Calculated properties

Sr3Ru2O7 [Ccce], (001) surface, ending in 2 O over Sr3Ru2O3
functional: r²SCAN
electron work function: 3.9 eV